DFT results

PBEsol gives the lanthanum manganese silicide LaMnSi3 (space group I4mm) an average volume per atom of 17.0 Å³ per atom.
TASK predicts that the mercury telluride HgTe (space group P3221) (-1% equibiaxial strain in (11-20)) has a calculated VBM–CBM gap of 1.24 eV. When unstrained HgTe (F-43m) is measured, the band gap is 0.0 eV (300 K).
HSE06 gives the calcium beryllium fluoride CaBeF4 (space group I41/a) a calculated VBM–CBM gap of 10.35 eV.
r²SCAN predicts that the potassium rhodium selenide KRhSe2 (space group P-3m1) has a heat of formation of -0.87 eV/atom.
MS0 predicts that the magnesium zinc oxide Mg4ZnO5 (space group R-3m) (under biaxial strain of +1.6% in the (0001) plane, other dimensions fixed) has a calculated VBM–CBM gap of 3.84 eV.
r²SCAN gives the scandium gallium aluminum nitride ScGaAlN3 (space group Imm2) (uniaxial [010] strain of -0.75%) a lowest Γ-point phonon frequency excluding acoustic modes (imaginary reported as negative) of 164.1 cm-1, a lattice thermal conductivity at 300 K, averaged over x, y and z of 7.388 W/m·K and a mean κ_lat of the monoisotopic crystal at T = 300 K of 7.402 W/m·K.
AM05 predicts that the niobium molybdenum germanide NbMoGe2 (space group Imm2) has a heat of formation of -0.15 eV/atom.
MS-PBEl predicts that AuNiAgIn intermetallic (space group F222) has a mean density of states in a window of roughly ±0.4 eV centred on EF of 0.508 states/eV per atom.